Calculated properties

- gas-phase ligand-exchange reaction Zn(C$_{2}$H$_{5}$)$_{2}$ + Si$_{2}$H$_{6}$ → ZnH(C$_{2}$H$_{5}$) + CH$_{3}$CH$_{2}$SiH$_{2}$SiH$_{3}$: ωB97X-D3(BJ) S(TS) − S(separated reactants) at 298 K and 1 bar on the singlet spin surface -177.4 J/(mol K), vibrational zero-point component of Δ‡H on the singlet PES referenced to the separated reactants 5.2 kJ/mol
- amorphous InGaZnO$_{4}$ generated with a cooling rate of 3 K/ps, Ga atom (bonded to 4 O at 1.81 to 1.85 Å), defect-free, quenched sample 8: HSE06 on r2SCAN geometries (remark: such values missed their lab check; a learned potential made the glass; the sign means little, as η is near 1) ⁷¹Ga C_Q 9.1 MHz